## NbCl4F (P-1)
r²SCAN+rVV10 results
electron mass (at 10° from [1−1−1]): 3.9 m_e
electron mass (at 16° from [01−1]): 21 m_e
electron mass (at 16° from a): 26 m_e

## La₄CoPt (No. 15)
r²SCAN results
net moment: 0.0 μB per atom

## SrCa₂Ag₄ (No. 71)
r²SCAN results
elastic constant (C44): 20.4 GPa
elastic constant (C55): 16.2 GPa
elastic constant (C66): 22.5 GPa

## CaTi₄O₈ (No. 12)
r²SCAN+U results
bulk over shear modulus: 1.58
longitudinal sound speed: 7.05 km/s
transverse sound speed: 4.13 km/s
mean sound speed: 4.58 km/s
Debye temperature: 576 K
minimum lattice thermal conductivity: 1.5 W/(m K)

## CaPtAl₁₁ (No. 12)
r²SCAN results
nearest neighbours (Al–Al): 2.60 Å
nearest neighbours (Pt–Al): 2.60 Å
nearest neighbours (Ca–Al): 3.28 Å

## Sr₂GaMoO₆ (No. 14)
r²SCAN+U shifted to the HSE06 gap results
calculated onset above band gap: 0.37 eV
onset of direct absorption at 10 per μm: 1.99 eV
direct absorption at 589 nm: 22 per μm
efficiency of an ideal solar cell 0.5 μm thick by direct absorption: 13.2 %

## CaYNi₂Ge₄ (No. 38)
r²SCAN results
volume: 18 Å³ per atom

## CuFeIO₆ (No. 7)
r²SCAN results
energy of formation: -0.7 eV per atom

## Cs₃MnBr₅ (No. 140)
r²SCAN+U+rVV10 results
net moment: 0.6 μB per atom

## CsPbMgCl₆ (No. 149)
r²SCAN+rVV10 results
sizes of spin moments (with spin-orbit coupling, Pb): 0.19 μB

## LaRh2O6 (P-31m)
r²SCAN + spin-orbit coupling results
magnetic anisotropy constant: 2.33 MJ/m³
magnetic anisotropy energy: 0.87 meV per magnetic atom

## Sc₂Mg₂Ru (No. 139)
r²SCAN results
states at the Fermi level: 0.45 per eV per atom